DFT results

| Compound | Symmetry | Case | Functional | Remark | Result |
|---|---|---|---|---|---|
| Ba2MnSe4 | Fmmm | -3% uniaxial strain along [100] | PET-OMat-S (machine-learned potential) | not the ground state | mean atomic volume 28.6 Å^3/atom |
| Bi1 Br6 Cd1 Rb1 | P312, no. 149 | - | HSE | - | calculated smallest direct gap 4.440 eV; Hill shear modulus 4.57 GPa; isotropic Young's modulus in the Voigt–Reuss–Hill (VRH) scheme 12.13 GPa; elastic modulus C$_{11}$ 24.78 GPa; elastic modulus C$_{12}$ 13.21 GPa; elastic modulus C$_{13}$ 8.04 GPa |
| Hf2IrRhCo2Ga2 | P-4m2 | - | HSE | - | total magnetic moment per atom 0.25 μB per atom |
| orthorhombic Ta$_{3}$N$_{5}$ | - | +3% uniaxial strain along [100], other dimensions held | GGA-PBEsol | - | electron effective mass m* 0.40 m₀ |